First-principles data

HSE06 predicts that the (Te_Si + Au_Si) complex in Si-I (charge 0, spin 1/2, about Cs symmetry, nucleus: Si with 4 Si at 2.36 to 2.37 Å, 5.9 Å from the atom with the most spin, mean of 2 alike) has a net spin on the atom (in its Voronoi cell) of 0.035 electrons, a net s spin on the atom (in its PAW sphere) of 0.003 electrons, a net p spin on the atom (in its PAW sphere) of 0.013 electrons and a net d spin on the atom (in its PAW sphere) of 0.001 electrons.
CCSD(T)//ωB97X-D3(BJ) predicts that the gas-phase dissociative electron attachment e⁻ + SiCl3(NEtMe) → SiCl3 + NEtMe⁻ (remark: not checked against measurements) has a thermochemical threshold energy at 0 K of 3.62 eV.
HSE06-D3(BJ)//r2SCAN+rVV10 gives the reaction Hf(NEtMe)4 → Hf(NEtMe)3* + NEtMe* (dissociative adsorption) on bare α-quartz SiO2(0001), closed by siloxane bridges (1.44 nm² cell) (remark: r2SCAN+rVV10 missed its lab check on barriers; another bond may react more easily; may be largely strain) a reverse barrier of 0.04 eV.
r2SCAN predicts that a Zn atom (bonded to 5 O; 3.90 Å from the defect) at an O vacancy with one H 3.6 Å away (charge -1; as H on metal; the missing O was bonded to 2 In and 1 Zn; the metals nearest to the vacant site are In at 1.6 Å, In at 2.1 Å, In at 2.2 Å, Zn at 2.6 Å and Zn at 3.1 Å) in non-crystalline In–Ga–Zn oxide with [In]:[Ga]:[Zn] = 3:1:1 (remark: not checked against measurements; a learned potential made the glass; it may ionize in a larger cell; metals trap two of the electrons, and in HSE06 such forms are almost never as stable as charge +1; without the cell's charged background, about 0.2 eV higher per unit of positive charge; with the core hole its sign may differ) has an initial-state Zn 1s binding-energy shift (relative to its element's mean in the defect-free film) of -0.12 eV and an initial-state Zn 1s binding-energy shift (relative to the same atom without the defect) of 0.02 eV.
ωB97M-V/SMD//B3LYP-D4 predicts that the aqueous cleavage of the Ge-Si bond of GeH(SiH3)2-SiH3 (a cluster model of SiGe) by water (helped by NH3) (3 further explicit waters, etchant at 1 mol/L, direct path with no adduct) (remark: this method missed its lab check) has a Gibbs energy of the reactant complex relative to the separated reactants (25 °C) of 25.9 kJ/mol, a Gibbs energy of the first transition state relative to the separated reactants (Ge-O forms, Ge-Si breaks and H transfer, 25 °C) of 178.2 kJ/mol, a Gibbs energy of the intermediate relative to the separated reactants (with the bond broken and a new group on the center, 25 °C) of 152.8 kJ/mol, a Gibbs energy of the second transition state relative to the separated reactants (H transfer, 25 °C) of 164.1 kJ/mol and a Gibbs energy of the product complex relative to the separated reactants (25 °C) of 39.4 kJ/mol.
HSE06 on r2SCAN geometries gives an O atom (bonded to 1 Ga and 2 Zn; 3.00 Å from the defect) at interstitial H (charge -1; as H on metal; nearest metals Zn at 1.6 Å, Zn at 1.7 Å, Zn at 2.7 Å, Zn at 2.9 Å and Zn at 3.0 Å) in amorphous Ga-Zn oxide (Ga:Zn = 1:5) (remark: such values missed their lab check; a learned potential made the glass; usually not the lowest form at this charge; includes a lasting rearrangement of the glass) a quadrupole coupling C_Q of ¹⁷O of 5.84 MHz.
PBEsol on r2SCAN geometries gives Li on Ti's site in Ti3SiC2 in P63/mmc (the lowest of the inequivalent sites) (remark: not checked against measurements) a solution energy (against bulk Li and bulk Ti) of 3.24 eV.
r2SCAN+rVV10 gives a single Y adatom on W(100) (remark: this method missed its lab check on barriers; the program warned about an electronic state; the slab's magnetism may be an artefact) a hopping diffusion barrier in the easiest direction of 0.718 eV and a hopping diffusion barrier in the second easiest direction of 1.053 eV.
r2SCAN+rVV10 gives polar orthorhombic (Pca2_1) Hf0.5Zr0.5O2, Al on 3.12% of cation sites, Gd on 3.12% of cation sites, compensating O vacancies on 1.56% of O sites (stress-free, one quasi-random Hf15Zr15AlGdO63 cell, uniform polarization reversal with oxygen crossing the cation planes, through Pbcm) (remark: this method missed its lab check; real films switch at far lower fields) an intrinsic coercive field from the path's steepest slope (forward) of 13.9 MV/cm and an intrinsic coercive field from the path's steepest slope (backward) of 13.6 MV/cm.
ωB97X-D3(BJ) predicts that the gas-phase protolysis Pt(CH3O)(MeCp)(CH3)2 + CH3OH → Pt(CH3O)2(MeCp)(CH3) + CH4 has an activation entropy at 298 K and 1 bar (from separated reactants, singlet path) of -160.4 J/(mol K) and a zero-point contribution to the activation enthalpy (from separated reactants, singlet path) of -9.8 kJ/mol.
PBEsol gives the band of the antisymmetric C-H stretch of CH3 bonded to Al and Mo (one mode per cell) at the reacting site after the step AlMe3 → AlMe2* + Me* on clean (110) surface of molybdenum (1.1 nm² cell) (remark: not checked against measurements; the product may have lower forms) an infrared intensity (per cell, field normal to the surface) of 0.1 km/mol.
rev-vdW-DF2//r2SCAN+rVV10 predicts that Zr(NEtMe)4 adsorbed on hydroxylated rutile SnO2(110), with 4.7 terminal OH and 4.7 bridging OH per nm² (coverage 0.58 per nm², intact) (remark: not checked against measurements; the gap nearly closes, so it's sensitive to the cell and method; depends on the slab's thickness; at best metastable, as a reacted form is lower in r2SCAN+rVV10) has an adsorption energy (negative if bound) of -1.10 eV.
rev-vdW-DF2 gives Ni(CH2CHCH2)Cp adsorbed on Ni/Si-terminated NiSi(111) precovered with 5.2 Cl per nm² (1.16 nm² cell) (remark: the search may have missed a lower arrangement of the layer) a longest Ni-C bond length within the adsorbate of 2.14 Å and a longest C-C bond length within the adsorbate of 1.44 Å.
binary-encounter-Bethe (BEB) theory on G0W0 levels//ωB97X-D3(BJ) predicts that gaseous ZnMe(SMe) (name: (methanethiolato)(methyl)zinc) (remark: not checked against measurements) has an electron energy at the peak of the ionization cross section of 71 eV.
transition-state theory on RPBE with rev-vdW-DF2's prefactor gives Ga adatom on θ-TaN(0001) with 1 ML NH at the next N sites (remark: the same calculation in r2SCAN+rVV10 missed its lab check on barriers; an idealized termination; only a scale, as the barrier is under 3 kT) a rate per path of hopping in the easiest direction (250 °C) of 2.5e+11 s⁻¹ and a rate per path of hopping in the easiest direction (400 °C) of 4.3e+11 s⁻¹.
DD-PBE0 on HSE06 geometries gives the (Y_La + Y_La) complex in A-type La2O3 (charge -1, spin 1/2, about C1 symmetry, nucleus: Y with 7 O at 2.23 to 2.78 Å, part of the defect, 7.2 Å from the atom with the most spin) (remark: the defect's images may have set the spin's place) a net spin on the atom (in its Voronoi cell) of 0.001 electrons.